Relaxed structures from a DFT study of the reaction H2* → 2 H* on Rh(111) precovered with 1.9 hfac per nm²

They can include metastable forms and reference structures, such as a clean host or a free molecule. Learned potentials proposed many of the starting structures, and made any amorphous part.

A slab (C15F18H3O6Rh100), relaxed in rev-vdW-DF2 with the first 50 atoms held:
142
Lattice="13.4753 0 0 -6.7377 11.67 0 0 0 25" pbc="T T F"
Rh 0 1.556 6
Rh 2.695 1.556 6
Rh 5.39 1.556 6
Rh 8.085 1.556 6
Rh 10.78 1.556 6
Rh -1.347 3.89 6
Rh 1.348 3.89 6
Rh 4.043 3.89 6
Rh 6.738 3.89 6
Rh 9.433 3.89 6
Rh -2.695 6.224 6
Rh 0 6.224 6
Rh 2.695 6.224 6
Rh 5.39 6.224 6
Rh 8.085 6.224 6
Rh -4.043 8.558 6
Rh -1.347 8.558 6
Rh 1.348 8.558 6
Rh 4.043 8.558 6
Rh 6.738 8.558 6
Rh -5.39 10.892 6
Rh -2.695 10.892 6
Rh 0 10.892 6
Rh 2.695 10.892 6
Rh 5.39 10.892 6
Rh 1.348 0.778 8.2
Rh 4.043 0.778 8.2
Rh 6.738 0.778 8.2
Rh 9.433 0.778 8.2
Rh 12.128 0.778 8.2
Rh 0 3.112 8.2
Rh 2.695 3.112 8.2
Rh 5.39 3.112 8.2
Rh 8.085 3.112 8.2
Rh 10.78 3.112 8.2
Rh -1.347 5.446 8.2
Rh 1.348 5.446 8.2
Rh 4.043 5.446 8.2
Rh 6.738 5.446 8.2
Rh 9.433 5.446 8.2
Rh -2.695 7.78 8.2
Rh 0 7.78 8.2
Rh 2.695 7.78 8.2
Rh 5.39 7.78 8.2
Rh 8.085 7.78 8.2
Rh -4.043 10.114 8.2
Rh -1.347 10.114 8.2
Rh 1.348 10.114 8.2
Rh 4.043 10.114 8.2
Rh 6.738 10.114 8.2
Rh 5.395 0 10.347
Rh -1.338 2.33 10.343
Rh 2.713 0.017 10.416
Rh 8.062 0.016 10.438
Rh 10.778 0.017 10.386
Rh 1.353 2.348 10.37
Rh 6.755 2.334 10.363
Rh 9.428 2.333 10.361
Rh 4.044 2.357 10.384
Rh -0.01 4.647 10.416
Rh -2.692 4.675 10.353
Rh 2.69 4.672 10.36
Rh 5.403 4.664 10.365
Rh 8.087 4.665 10.363
Rh -4.045 7.014 10.371
Rh -1.346 6.998 10.354
Rh 1.34 6.993 10.353
Rh 4.034 6.996 10.365
Rh 6.718 6.99 10.401
Rh -5.378 9.328 10.374
Rh -2.698 9.338 10.354
Rh -0.004 9.334 10.368
Rh 2.689 9.345 10.358
Rh 5.396 9.335 10.351
Rh -6.699 11.662 10.39
Rh 0.026 1.537 12.51
Rh 10.851 1.511 12.532
Rh 5.426 1.564 12.497
Rh 4.128 3.878 12.502
Rh 6.805 3.892 12.546
Rh -2.686 6.226 12.505
Rh -0.013 6.233 12.515
Rh 8.112 6.23 12.524
Rh 6.71 8.543 12.525
Rh 1.368 8.554 12.519
Rh 4.046 8.585 12.521
Rh 2.706 10.881 12.53
Rh 5.408 10.87 12.514
Rh -2.665 10.962 12.517
Rh 2.722 1.612 12.571
Rh -1.351 3.857 12.585
Rh 9.457 3.934 12.564
Rh 5.399 6.21 12.589
Rh 2.693 6.277 12.606
Rh -1.322 8.526 12.58
Rh -5.356 10.898 12.594
Rh -0.008 10.888 12.598
Rh 1.336 3.934 12.719
Rh -4.038 8.521 12.699
Rh 8.128 1.561 12.775
O 11.195 2.74 14.228
O 4.447 5.038 14.241
O -1.556 10.581 14.27
O 2.935 2.419 14.462
C 9.927 3.265 14.472
O 6.901 3.55 14.533
C 3.222 5.584 14.521
C -1.716 9.245 14.512
O -4.546 10.665 14.485
C 8.922 2.176 14.685
C 1.941 3.272 14.694
C 2.033 4.717 14.668
C -3.076 8.68 14.66
C -4.349 9.367 14.687
C 7.513 2.413 14.788
H 9.309 1.291 15.205
F 0.32 1.545 15.162
H 1.209 5.225 15.176
H -3.077 7.705 15.158
F 6.796 9.098 15.225
F 5.422 1.421 15.356
F -2.544 5.261 15.371
F 4.309 7.553 15.375
F 0.51 9.22 15.385
C 10.023 4.276 15.627
C 3.365 6.619 15.649
C 8.056 8.749 15.606
C -0.743 8.767 15.6
C 0.888 2.688 15.655
F -0.697 7.412 15.678
F 8.105 7.4 15.654
C 6.708 1.536 15.757
F 7.229 0.299 15.902
F -0.109 3.551 15.934
F 8.849 4.864 15.902
F 2.206 7.262 15.897
F 1.486 2.354 16.815
F 10.44 3.644 16.752
F 3.741 5.996 16.791
F -1.136 9.225 16.812
F -5.243 9.213 16.861
F 6.702 2.124 16.975
